Computed values

When Rb3NpO4 [P2/c] is calculated with r2SCAN+U, the ⟨V_Bader⟩(Rb) is 25.9 Å3, the ⟨V_Bader⟩(Np) is 16.0 Å3 and the ⟨V_Bader⟩(O) is 16.7 Å3. When TiIr₂ [C2/m, #12] is calculated with DFT (r2SCAN), the ⟨V_Bader⟩(Ti) is 8.6 Å3 and the ⟨V_Bader⟩(Ir) is 17.5 Å3. We ran DFT (r2SCAN) on BaEuSn [Pnma, #62] and found that its ⟨V_Bader⟩(Ba) is 33.8 Å3, its ⟨V_Bader⟩(Eu) is 26.9 Å3 and its ⟨V_Bader⟩(Sn) is 58.8 Å3. When C₁₈H₁₁F₅ [P1̄, #2] is calculated with r2SCAN+rVV10, the ⟨V_Bader⟩(C) is 10.1 Å3, the ⟨V_Bader⟩(H) is 6.8 Å3 and the ⟨V_Bader⟩(F) is 14.6 Å3. We ran r2SCAN+rVV10 on La₅Si₂Sb₂ [Cmce, #64] and found that its ⟨V_Bader⟩(La) is 25.2 Å3, its ⟨V_Bader⟩(Si) is 31.2 Å3 and its ⟨V_Bader⟩(Sb) is 41.8 Å3. We ran r2SCAN+rVV10 on C₂₀H₂₂O₄ [C2, #5] and found that its ⟨V_Bader⟩(C) is 9.1 Å3, its ⟨V_Bader⟩(H) is 6.7 Å3 and its ⟨V_Bader⟩(O) is 17.6 Å3. When TmNiP [P6₃/mmc, #194] is calculated with DFT (r2SCAN), the ⟨V_Bader⟩(Tm) is 14.2 Å3, the ⟨V_Bader⟩(Ni) is 14.5 Å3 and the ⟨V_Bader⟩(P) is 19.7 Å3. We ran r2SCAN+rVV10 on Rb2LaAcSe4 [P2/m] and found that its ⟨V_Bader⟩(Rb) is 29.5 Å3, its ⟨V_Bader⟩(La) is 22.8 Å3, its ⟨V_Bader⟩(Ac) is 26.1 Å3 and its ⟨V_Bader⟩(Se) is 42.6 Å3. We ran DFT (r2SCAN) on La₂Zn₂Al [Cmmm, #65] and found that its ⟨V_Bader⟩(La) is 24.6 Å3, its ⟨V_Bader⟩(Zn) is 22.7 Å3 and its ⟨V_Bader⟩(Al) is 27.7 Å3. When BiIn₂Te₄ [P4/nnc, #126] is calculated with r2SCAN+rVV10, the ⟨V_Bader⟩(Bi) is 33.4 Å3, the ⟨V_Bader⟩(In) is 22.1 Å3 and the ⟨V_Bader⟩(Te) is 42.9 Å3. We ran DFT (r2SCAN) on Pd6SbTe2 [I4mm] and found that its ⟨V_Bader⟩(Pd) is 16.9 Å3, its ⟨V_Bader⟩(Sb) is 17.5 Å3 and its ⟨V_Bader⟩(Te) is 26.9 Å3. When IrZn₄Ga [C2/c, #15] is calculated with DFT (r2SCAN), the ⟨V_Bader⟩(Ir) is 20.7 Å3, the ⟨V_Bader⟩(Zn) is 13.1 Å3 and the ⟨V_Bader⟩(Ga) is 13.8 Å3.